Simulation summary

At the HSE06 level, TaBO4 (I41/amd) shows a calculated band-gap energy of 5.3 eV.